First-principles data

DFT (PBEsol) gives monoclinic HfTaN (hafnium tantalum nitride) (Pm) (Pm ordering, 42% unlike pairs) an enthalpy of formation of -1.2 eV per atom.
DFT (r2SCAN) predicts that orthorhombic NaCuO2 (sodium copper oxide) (Cmcm) has an enthalpy of formation of -1.2 eV per atom.